F-43m LiAlGe(110)/P42/mnm MgF2(110) interface by r²SCAN+rVV10 → work of separation 0.51 J m-2, shortest interfacial contact distance 1.81 Å, dipole potential step across the interface -0.06 eV